1. MgTiO2 (space group P63/mmc, hexagonal): DFT (r2SCAN) modulus of rigidity 169 GPa, modulus of elasticity 400 GPa
2. ZnBe2O3 (space group Cc): DFT (r2SCAN) modulus of rigidity 105 GPa, modulus of elasticity 266 GPa
3. scandium oxyfluoride (space group Fddd, orthorhombic): DFT (r2SCAN) modulus of rigidity 40 GPa, modulus of elasticity 105 GPa
4. Nb3Ru2CuSn3 (space group Imm2): DFT (r2SCAN) modulus of rigidity 66 GPa, modulus of elasticity 173 GPa
5. SmAlO3 (space group Pnma): DFT (r2SCAN) modulus of rigidity 125 GPa, modulus of elasticity 309 GPa [experiment: shear modulus = 123 GPa (perovskite, isotropic aggregate value)]
6. PaIr3Be (space group Pm-3m): DFT (r2SCAN) modulus of rigidity 47 GPa, modulus of elasticity 132 GPa
7. K2BeO2 (space group P21/c, monoclinic): DFT (r2SCAN) modulus of rigidity 14 GPa, modulus of elasticity 38 GPa